First-principles data

CsNaZnS<sub>2</sub> (C2/c, #15) was studied in DFT-HSE06, where its theoretical lowest direct bandgap equals 3.529 eV and its directionally averaged hole effective mass (harmonic mean) equals 0.877 m0.
AgTlTe (Cmcm, #63) was studied in M06-SX (remark: doubtful), where its theoretical lowest direct bandgap equals 1.155 eV.